Simulation summary

Al3TaW2 (Cmmm) by DFT-LDA -> electronic density of states near the Fermi level (within about 0.2 eV) 0.513 states/eV per atom
AlGa2BSb4 (R3m) by DFT (PBEsol) (remark: without LO-TO splitting) -> top zone-centre optical mode 539 cm^-1
Sb2AlAs3 (P-3m1) by DFT (PBEsol) -> electronic density of states near the Fermi level (within about 0.2 eV) 0.382 states/eV per atom, Hill-averaged shear modulus GH 33.83 GPa, Hill Young's modulus EH 88.85 GPa, elastic constant C11 117.8 GPa, elastic constant C12 49.35 GPa, elastic constant C13 69.31 GPa
K2Ti2F4Br3Cl (I4mm) by DFT-LDA -> electronic density of states near the Fermi level (within about 0.4 eV) 0.416 states/eV per atom, spin polarization near EF 92.70 %, max. atomic spin moment ms 0.933 μB